Simulation summary

crystal & symmetry & case & theory & remark & result \\
\hline
In$_3$AlAs$_4$ & P-43m, No. 215 & substitutional lanthanum on the indium site (La$_\text{In}$), ordered phase of the alloy & DFT-HSE06 & - & distance from the La atom to its nearest neighbour, As (charge 0) 2.85 Å; displacement of the La atom from the lattice site (charge 0) 0.08 Å \\
zinc-blende GaAs & F-43m & La on Ga's site & DFT-r2SCAN & this charge state isn't settled & distance from the La atom to its nearest neighbour, As (charge +2) 2.84 Å; displacement of the La atom from the lattice site (charge +2) 1.17 Å; distance from the La atom to its nearest neighbour, As (charge +1) 2.80 Å; displacement of the La atom from the lattice site (charge +1) 1.02 Å; distance from the La atom to its nearest neighbour, As (charge 0) 2.75 Å; displacement of the La atom from the lattice site (charge 0) 1.06 Å \\